Task: estimate the rev-vdW-DF2 result for the reaction Ru(EtCp)(dmpd)* → Ru(CH3C(CH)CHC(CH2)CH3)(EtCp)* + H* on Ru(10-15) precovered with 5.9 NH per nm² (1.69 nm² cell, dmpd: 2,4-dimethylpentadienyl) (remark: this method missed its lab check on clean surfaces' barriers; the layer rearranges into a higher form than its reference, and a lower one may exist; the search may have missed a lower arrangement of the layer).
Answer: activation barrier from the adsorbed reactant 0.18 eV, energy of the transition state relative to the gas-phase reactant -1.86 eV and energy of the transition state less that on the clean surface, both relative to the gas 1.94 eV